Calculated properties

DFT-r2SCAN predicts that AlMo3O6 (R-3) has a volume of 10 A^3/atom.